DFT results

Within optB88-vdW//rev-vdW-DF2, HF on Ru/Si-terminated RuSi(110) (CsCl type) with 10.3 F/nm² precoverage (0.97 nm² cell) (remark: the same calculation in rev-vdW-DF2 missed its lab check on clean surfaces; the surface itself rearranges; the layer rearranges into a lower form than its reference; the layer has a lower arrangement that the search missed; the search may have missed a lower arrangement of the layer; may include a further rebuilding of the surface; the layer is metastable; it binds differently on the clean surface) is found to have an adsorption energy relative to that on the clean surface (positive = destabilized) of -0.39 eV.
a regular Si-Si bond with added NH near the interface of SiO2 on Si(001) (0.2 Å into the amorphous SiO2 from interface 2) was studied in TASK (remark: one site in one model; one charge is only metastable; a lower structure may be missing; the same calculation in HSE06 missed its lab check), where its trap energy E$_T$ − E$_V$ for the +2/+1 transition, referenced to the Si valence band equals -0.35 eV, its trap energy E$_T$ − E$_V$ for the +2/0 transition, referenced to the Si valence band equals -1.09 eV and its trap energy E$_T$ − E$_V$ for the +1/0 transition, referenced to the Si valence band equals -1.83 eV.